compound & case & functional & remark & shortest bond from adsorbate Br to surface Ir [Å] \\
\hline
HBr adsorbed on the bare (111) facet of Ir & coverage 0.98 per nm², intact & rev-vdW-DF2 & at best metastable, as a reacted form is lower in r2SCAN+rVV10 & 2.68 \\